Simulation summary

crystal & symmetry & system & functional & remark & dissolution energy of V, referenced to bulk V [eV] \\
\hline
tetragonal dititanium nitride (Ti$_2$N) & P4$_2$/mnm & vanadium interstitial & r2SCAN & not checked against measurements & 4.73 \\